Computed values

According to DFT (r2SCAN), trigonal Ir2CoRuSi2 (iridium cobalt ruthenium silicide) [P3m1] has a volume of 12.9 Å³/atom.
According to hybrid DFT (HSE06), monoclinic AlAu3O6 (aluminum gold oxide) [C2/m] (+1% uniaxial deformation along [010]) (remark: doubtful: two programs disagree under PBEsol) has a volume of 12.3 Å³/atom.
At the hybrid DFT (HSE06) level, tetragonal ordered W0.75Mo0.25O3 [I4mm] shows a volume of 13.9 Å³/atom.
According to DFT (r2SCAN), rhombohedral BiBaO3 (shear strain of +2.4% between the [0001] and [11-20] directions) (remark: doubtful: the cells may differ in a second way, such as a distortion that only some of them made, so their differences needn't come from the stated change) has a strain energy per atom of 0.425 meV per atom.
According to hybrid DFT (HSE06), tetragonal Ta3Fe2Au intermetallic [P4/mmm] (with the lattice vectors of Zr3Fe2Au) (remark: doubtful: the cell isn't fully relaxed) has a total magnetic moment per atom of 0.64 μB/atom.
According to hybrid DFT (HSE06), trigonal Zn2PbSrO2S2 [P3m1] (+2.4% uniaxial deformation along [11-20]) has a computed energy band gap of 3.25 eV.
At the DFT (r2SCAN) level, rhombohedral Cu7S5SeTe [R3m] (at p = 12 GPa) shows a volume of 16.5 Å³/atom.
According to DFT (PBEsol), cubic Sr2FeZnO6 (strontium iron zinc oxide) [Fm-3m] (at p = 6 GPa) has a N(E) within ~0.2 eV of E_F of 0.465 states/eV per atom, a spin polarisation of the electronic states near the Fermi level of -67.61 % and a maximum atom-resolved spin moment of 2.293 Bohr magnetons.
According to DFT-LDA, trigonal Pt3S2Se2Te2 [P3m1] has a N(E) within ~0.2 eV of E_F of 0.275 states/eV per atom.
At the hybrid DFT (HSE06) level, W6AgSe8 [R-3] shows a N(E) within ~0.4 eV of E_F of 0.364 states/eV per atom.
According to DFT-LDA, HfZrNi2Au [Cmmm] (-1% biaxial strain in the (001) plane) (remark: doubtful) has a N(E) within ~0.2 eV of E_F of 0.609 states/eV per atom.
According to DFT (r2SCAN), Fe4CoPdMn2 [I4/mmm] has a computed energy band gap of 0.00 eV.